Calculated properties

r²SCAN+rVV10 predicts that YScO₃(001) [Pnma] on KZnF₃(110) [Pm3̄m] has an ideal work of separation of 2.22 J m⁻², a shortest interfacial contact distance of 1.93 Å and an interface dipole potential of -0.344 eV.